{"compound": "the gas-phase reaction HfCpCl3 + SiF(OH)(OSiH3)2 → Hf(OSiF(OSiH3)2)CpCl2 + HCl", "system": "second reactant: a molecular model of a silanol beside a fluoride; surface modeled: silica", "method": "transition-state theory with Eckart tunneling on r²SCAN-D4//ωB97X-D3(BJ)", "remark": "not checked against measurements; overstated, as the saddle lies below the reactants", "common logarithm of the high-pressure limiting rate coefficient in cm³ molecule⁻¹ s⁻¹ at 100 °C": -17.4, "common logarithm of the high-pressure limiting rate coefficient in cm³ molecule⁻¹ s⁻¹ at 200 °C": -17.5, "common logarithm of the high-pressure limiting rate coefficient in cm³ molecule⁻¹ s⁻¹ at 300 °C": -17.5, "common logarithm of the high-pressure limiting rate coefficient in cm³ molecule⁻¹ s⁻¹ at 400 °C": -17.5}
{"compound": "the gas-phase oxidative addition Rh(acac)(cod) + HCl → RhH(acac)(cod)Cl", "system": "acac: acetylacetonate, cod: 1,5-cyclooctadiene", "method": "transition-state theory with Eckart tunneling on r²SCAN-D4//ωB97X-D3(BJ)", "remark": "the same calculation in ωB97M-V missed its lab check on rates; may be far slower at low pressure", "common logarithm of the high-pressure limiting rate coefficient in cm³ molecule⁻¹ s⁻¹ at 100 °C": -17.7, "common logarithm of the high-pressure limiting rate coefficient in cm³ molecule⁻¹ s⁻¹ at 200 °C": -16.8, "common logarithm of the high-pressure limiting rate coefficient in cm³ molecule⁻¹ s⁻¹ at 300 °C": -16.1, "common logarithm of the high-pressure limiting rate coefficient in cm³ molecule⁻¹ s⁻¹ at 400 °C": -15.7}
{"compound": "the gas-phase reaction MoOF4 + Si(OH)(CH3)(OSiH3)2 → Mo(OSi(CH3)(OSiH3)2)(OH)F4", "system": "second reactant: a molecular model of a silanol beside a methyl; surface modeled: a low-k organosilicate", "method": "transition-state theory with Eckart tunneling on ωB97M-V//ωB97X-D3(BJ)", "remark": "not checked against measurements", "common logarithm of the high-pressure limiting rate coefficient in cm³ molecule⁻¹ s⁻¹ at 100 °C": -28.0, "common logarithm of the high-pressure limiting rate coefficient in cm³ molecule⁻¹ s⁻¹ at 200 °C": -25.7, "common logarithm of the high-pressure limiting rate coefficient in cm³ molecule⁻¹ s⁻¹ at 300 °C": -24.1, "common logarithm of the high-pressure limiting rate coefficient in cm³ molecule⁻¹ s⁻¹ at 400 °C": -23.0}
{"compound": "gas-phase reaction Ru(C2H5)Cp(CO)2 + B(OH)(OSiH3)2 → Ru(OB(OSiH3)2)Cp(CO)2 + C2H6", "system": "second reactant: a molecular model of boron's hydroxyl; surface modeled: silica", "method": "transition-state theory with Eckart tunneling on PW6B95-D3(BJ)//ωB97X-D3(BJ)", "remark": "not checked against measurements", "common logarithm of the high-pressure limiting rate coefficient in cm³ molecule⁻¹ s⁻¹ at 100 °C": -36.1, "common logarithm of the high-pressure limiting rate coefficient in cm³ molecule⁻¹ s⁻¹ at 200 °C": -31.9, "common logarithm of the high-pressure limiting rate coefficient in cm³ molecule⁻¹ s⁻¹ at 300 °C": -29.2, "common logarithm of the high-pressure limiting rate coefficient in cm³ molecule⁻¹ s⁻¹ at 400 °C": -27.2}
{"compound": "gas-phase proton-transfer reaction MoO2F2 + HI → MoO2FI + HF", "method": "transition-state theory with Eckart tunneling on PBE0-D3(BJ)//ωB97X-D3(BJ)", "remark": "the same calculation in ωB97M-V missed its lab check on rates", "common logarithm of the high-pressure limiting rate coefficient in cm³ molecule⁻¹ s⁻¹ at 100 °C": -19.4, "common logarithm of the high-pressure limiting rate coefficient in cm³ molecule⁻¹ s⁻¹ at 200 °C": -18.1, "common logarithm of the high-pressure limiting rate coefficient in cm³ molecule⁻¹ s⁻¹ at 300 °C": -17.2, "common logarithm of the high-pressure limiting rate coefficient in cm³ molecule⁻¹ s⁻¹ at 400 °C": -16.6}
{"compound": "gas-phase oxidative addition CoCp(CO) + CH3OH → CoH(CH3O)Cp(CO)", "method": "transition-state theory with Eckart tunneling on ωB97M-V//ωB97X-D3(BJ)", "remark": "this method missed its lab check on rates; needs a change of spin, so may be far slower; may be far slower at low pressure", "log10 of the singlet-channel high-pressure limiting rate coefficient in cm³ molecule⁻¹ s⁻¹ at 100 °C": -29.8, "log10 of the singlet-channel high-pressure limiting rate coefficient in cm³ molecule⁻¹ s⁻¹ at 200 °C": -26.8, "log10 of the singlet-channel high-pressure limiting rate coefficient in cm³ molecule⁻¹ s⁻¹ at 300 °C": -24.8, "log10 of the singlet-channel high-pressure limiting rate coefficient in cm³ molecule⁻¹ s⁻¹ at 400 °C": -23.3}
{"compound": "gas-phase reaction HF + Si(OH)(OSiH3)3 → H2O + SiF(OSiH3)3", "system": "second reactant: a molecular model of a lone silanol; surface modeled: silica", "method": "transition-state theory with Eckart tunneling on ωB97M-V//ωB97X-D3(BJ)", "remark": "not checked against measurements", "common logarithm of the high-pressure limiting rate coefficient in cm³ molecule⁻¹ s⁻¹ at 100 °C": -23.9, "common logarithm of the high-pressure limiting rate coefficient in cm³ molecule⁻¹ s⁻¹ at 200 °C": -21.9, "common logarithm of the high-pressure limiting rate coefficient in cm³ molecule⁻¹ s⁻¹ at 300 °C": -20.6, "common logarithm of the high-pressure limiting rate coefficient in cm³ molecule⁻¹ s⁻¹ at 400 °C": -19.6}
{"compound": "reaction TaBr5(g) + SiHCl3(g) → Ta(SiCl3)Br4(g) + HBr(g)", "method": "transition-state theory with Eckart tunneling on ωB97M-V//ωB97X-D3(BJ)", "remark": "not checked against measurements", "common logarithm of the high-pressure limiting rate coefficient in cm³ molecule⁻¹ s⁻¹ at 100 °C": -35.5, "common logarithm of the high-pressure limiting rate coefficient in cm³ molecule⁻¹ s⁻¹ at 200 °C": -31.3, "common logarithm of the high-pressure limiting rate coefficient in cm³ molecule⁻¹ s⁻¹ at 300 °C": -28.5, "common logarithm of the high-pressure limiting rate coefficient in cm³ molecule⁻¹ s⁻¹ at 400 °C": -26.6}
{"compound": "gas-phase abstraction MoH2Cp2 + CH3 → MoHCp2 + CH4", "method": "transition-state theory with Eckart tunneling on PW6B95-D3(BJ)//ωB97X-D3(BJ)", "remark": "not checked against measurements", "common logarithm of the high-pressure limiting rate coefficient in cm³ molecule⁻¹ s⁻¹ at 100 °C": -12.6, "common logarithm of the high-pressure limiting rate coefficient in cm³ molecule⁻¹ s⁻¹ at 200 °C": -12.4, "common logarithm of the high-pressure limiting rate coefficient in cm³ molecule⁻¹ s⁻¹ at 300 °C": -12.3, "common logarithm of the high-pressure limiting rate coefficient in cm³ molecule⁻¹ s⁻¹ at 400 °C": -12.3}
{"compound": "the gas-phase ligand exchange SiH3N(CH3)2 + AlCl3 → SiH2ClN(CH3)2 + AlHCl2", "method": "transition-state theory with Eckart tunneling on r²SCAN-D4//ωB97X-D3(BJ)", "remark": "not checked against measurements; the pair may be trapped as a complex", "common logarithm of the high-pressure limiting rate coefficient in cm³ molecule⁻¹ s⁻¹ at 100 °C": -17.3, "common logarithm of the high-pressure limiting rate coefficient in cm³ molecule⁻¹ s⁻¹ at 200 °C": -16.9, "common logarithm of the high-pressure limiting rate coefficient in cm³ molecule⁻¹ s⁻¹ at 300 °C": -16.6, "common logarithm of the high-pressure limiting rate coefficient in cm³ molecule⁻¹ s⁻¹ at 400 °C": -16.4}
{"compound": "the gas-phase reaction RuCp2 + Si(CH3)(OSiH3)3 → Ru(CH3)Cp + Si(OSiH3)3(cyclo[CHCHCHCHCH])", "system": "second reactant: a molecular model of a methyl; surface modeled: a low-k organosilicate", "method": "transition-state theory with Eckart tunneling on r²SCAN-D4//ωB97X-D3(BJ)", "remark": "not checked against measurements; another of the model's groups binds in the highest saddle, which may lie too low; part of the path wasn't followed, so the barrier may be higher", "common logarithm of the high-pressure limiting rate coefficient in cm³ molecule⁻¹ s⁻¹ at 100 °C": -62.3, "common logarithm of the high-pressure limiting rate coefficient in cm³ molecule⁻¹ s⁻¹ at 200 °C": -52.6, "common logarithm of the high-pressure limiting rate coefficient in cm³ molecule⁻¹ s⁻¹ at 300 °C": -46.2, "common logarithm of the high-pressure limiting rate coefficient in cm³ molecule⁻¹ s⁻¹ at 400 °C": -41.6}
{"compound": "gas-phase reaction MoO2Br2 + SiH(OSiH3)3 → MoO2(Si(OSiH3)3)Br + HBr", "system": "second reactant: a molecular model of a hydride; surface modeled: silica", "method": "transition-state theory with Eckart tunneling on r²SCAN-D4//ωB97X-D3(BJ)", "remark": "not checked against measurements; another of the model's groups binds in the highest saddle, which may lie too low", "common logarithm of the high-pressure limiting rate coefficient in cm³ molecule⁻¹ s⁻¹ at 100 °C": -37.8, "common logarithm of the high-pressure limiting rate coefficient in cm³ molecule⁻¹ s⁻¹ at 200 °C": -33.2, "common logarithm of the high-pressure limiting rate coefficient in cm³ molecule⁻¹ s⁻¹ at 300 °C": -30.2, "common logarithm of the high-pressure limiting rate coefficient in cm³ molecule⁻¹ s⁻¹ at 400 °C": -28.0}